methylated amorphous SiO2 (a model of SiOCH), with 2.8 Si-CH3 and 1.4 OH per nm², reaction O-H* + Ru(dmbd)(CO)3 → O-Ru(CO)3(dmbd·H)* (Ru(dmbd)(CO)3 = tricarbonyl(2,3-dimethylbutadiene)ruthenium) at a full inhibitor layer of bis(dimethylamino)dimethylsilane (bound by SiMe2(NMe2)2 + H* → SiC4H12N* + C2H7N; 0.7 per nm²), 1.45 nm² cell, gas at 10 Pa by transition-state theory on r2SCAN+rVV10 (remark: not checked against measurements; one patch of a glass that a learned potential made; the product can fall back, so it assumes a further step that takes 1 s; the slab may have a lower form; with estimated vibrations) → log10 of the net rate per site in s⁻¹, ignoring competing reactions (150 °C) -38.6, log10 of the net rate per site in s⁻¹, ignoring competing reactions (250 °C) -34.2, log10 of the net rate per site in s⁻¹, ignoring competing reactions (350 °C) -31.1
clean (100) surface of TiN, reaction SiMe(NMe2)3 → SiMe(NMe2)2* + NMe2* (SiMe(NMe2)3 = tris(dimethylamino)(methyl)silane), in-plane cell area 1.16 nm², pressure of the gas 10 Pa by transition-state theory on optB88-vdW//r2SCAN+rVV10 (remark: r2SCAN+rVV10 missed its lab check on sticking probabilities; the product can fall back, so it assumes a further step that takes 1 s) → log10 of the net rate per site in s⁻¹, ignoring competing reactions (150 °C) -5.2, log10 of the net rate per site in s⁻¹, ignoring competing reactions (250 °C) -7.8, log10 of the net rate per site in s⁻¹, ignoring competing reactions (350 °C) -9.5, log10 of the net rate per site in s⁻¹, ignoring competing reactions (450 °C) -10.7
a-Al2O3 (7.2 OH/nm²), reaction Ta(NMe2)5 → Ta(NMe2)4* + NMe2* (Ta(NMe2)5 = pentakis(dimethylamido)tantalum), in-plane cell area 1.11 nm², pressure of the gas 10 Pa by transition-state theory on r2SCAN+rVV10 (remark: this method missed its lab check on sticking probabilities; a higher saddle may lie on the way; a lower path may exist; crowded by its periodic images; includes a rearrangement of the surface; one patch of a glass that a learned potential made; other bonds change too; the slab has a lower form; with estimated vibrations) → log10 of the net rate per site in s⁻¹, ignoring competing reactions (150 °C) -19.2, log10 of the net rate per site in s⁻¹, ignoring competing reactions (250 °C) -15.9, log10 of the net rate per site in s⁻¹, ignoring competing reactions (350 °C) -13.8, log10 of the net rate per site in s⁻¹, ignoring competing reactions (450 °C) -12.3
pristine Cu(111), reaction Ru(chd)(CO)3 → Ru(chd)(CO)2* + CO* (Ru(chd)(CO)3 = tricarbonyl(1,3-cyclohexadiene)ruthenium), in-plane cell area 0.88 nm², pressure of the gas 10 Pa by transition-state theory on r2SCAN+rVV10 (remark: this method missed its lab check on sticking probabilities; a lower, reacted state exists; the product can fall back, so it assumes a further step that takes 1 s; with estimated vibrations) → log10 of the net rate per site in s⁻¹, ignoring competing reactions (150 °C) 4.2, log10 of the net rate per site in s⁻¹, ignoring competing reactions (250 °C) 3.9, log10 of the net rate per site in s⁻¹, ignoring competing reactions (350 °C) 1.6, log10 of the net rate per site in s⁻¹, ignoring competing reactions (450 °C) -0.3
bare Ru(0001), reaction Ru(EtCp)2 → C14H17Ru* + H* (by C-H scission; Ru(EtCp)2 = bis(ethylcyclopentadienyl)ruthenium) at a full inhibitor layer of butanethiol (bound by BuSH → C4H9S* + ½ H2; 5.7 per nm²), 1.57 nm² cell, gas at 10 Pa by transition-state theory on r2SCAN+rVV10 (remark: not checked against measurements; a structure isn't fully relaxed; from a constrained structure, not a true saddle; the final products' energy is unknown; with estimated vibrations) → log10 of the net rate per site in s⁻¹, ignoring competing reactions (150 °C) -53.7, log10 of the net rate per site in s⁻¹, ignoring competing reactions (250 °C) -43.7, log10 of the net rate per site in s⁻¹, ignoring competing reactions (350 °C) -36.9
amorphous Si3N4 with 4.3 NH2 and 4.3 NH per nm², reaction Ru(tmm)(CO)3 → Ru(tmm)(CO)2* + CO (Ru(tmm)(CO)3 = tricarbonyl(trimethylenemethane)ruthenium) at a full inhibitor layer of benzoic acid (bound by PhCOOH + NH2* → C7H5O2* + NH3; 4.3 per nm²), 1.16 nm² cell, gas at 10 Pa by transition-state theory on rev-vdW-DF2//r2SCAN+rVV10 (remark: not checked against measurements; from a constrained structure, not a true saddle; its edge-sharing tetrahedra may be unusually reactive; one patch of a glass that a learned potential made; the final products' energy is unknown; the slab has a lower form; with estimated vibrations) → log10 of the net rate per site in s⁻¹, ignoring competing reactions (150 °C) -58.5, log10 of the net rate per site in s⁻¹, ignoring competing reactions (250 °C) -47.4, log10 of the net rate per site in s⁻¹, ignoring competing reactions (350 °C) -39.8
pristine W(110), reaction Hf(OtBu)4 → C16H35HfO4* + H* (by C-H scission; Hf(OtBu)4 = tetrakis(tert-butoxo)hafnium) at a full inhibitor layer of butylphosphonic acid (bound by BuPO3H2 → PC4H10O3* + ½ H2; 5.4 per nm²), less one molecule per cell,, in-plane cell area 1.48 nm², pressure of the gas 10 Pa by transition-state theory on r2SCAN+rVV10 (remark: not checked against measurements; from a constrained structure, not a true saddle; the final products' energy is unknown; the reference layer relaxed to a lower form; with estimated vibrations) → log10 of the net rate per site in s⁻¹, ignoring competing reactions (150 °C) -50.0, log10 of the net rate per site in s⁻¹, ignoring competing reactions (250 °C) -41.9, log10 of the net rate per site in s⁻¹, ignoring competing reactions (350 °C) -36.3
a-TiO2 (4.1 OH/nm²), reaction O-[C6H11]* + MoCl5 → O-MoCl4* + [C6H11]Cl at a full inhibitor layer of 3-hexyne (bound by hexyne + H* → C6H11*; 2.7 per nm²), less one molecule per cell,, in-plane cell area 1.46 nm², pressure of the gas 10 Pa by transition-state theory on rev-vdW-DF2//r2SCAN+rVV10 (remark: not checked against measurements; an unconfirmed saddle; one patch of a glass that a learned potential made; the separated products may be too high; with estimated vibrations) → log10 of the net rate per site in s⁻¹, ignoring competing reactions (250 °C) -4.1, log10 of the net rate per site in s⁻¹, ignoring competing reactions (400 °C) -3.5, log10 of the net rate per site in s⁻¹, ignoring competing reactions (550 °C) -3.1